Calculated properties

Formula, Space group, System, Functional, Remark, Result
Si (elemental silicon), -, "substitutional Ni atom, charge -2, spin 1, about C3v symmetry, nucleus: Si with 4 Si at 2.36 Å, 5.9 Å from the atom with the most spin, mean of 6 alike", HSE06, -, site spin magnetisation (Voronoi-cell integration) 0.022 electrons; s-projected spin magnetization within the atom's PAW sphere 0.003 electrons; p-projected spin magnetization within the atom's PAW sphere 0.008 electrons; d-orbital spin population in the atom's PAW sphere 0.001 electrons
4H-SiC, P63mc, "interstitial F next to interstitial F, 4H polytype, charge -1, spin 1/2, about Cs symmetry, nucleus: Si with 4 C at 1.85 to 1.89 Å, 4.41 Å from the atom with the most spin", r2SCAN on HSE06 geometries, this charge is never the stable one, site spin magnetisation (Voronoi-cell integration) 0.006 electrons